Simulation summary

Calculations on a surface Hf atom (bonded to 6 O, and to F of the adsorbate; 1.2 Å below the adsorbate-free surface's top heavy atom) beside reacted XeF2 (split into Xe (on Hf) and 2 × F (on Hf)) on bare (001) surface of monoclinic HfO2 (adsorbate coverage of 0.95 per nm²) with r²SCAN on r²SCAN+rVV10 geometries (remark: the surface is metastable, as it has a lower form; other products may be lower) yield a Hf Bader charge (ground state) of 2.63 e and a Bader atomic charge q(Hf) in the core-hole final state, hole charge counted of 2.78 e.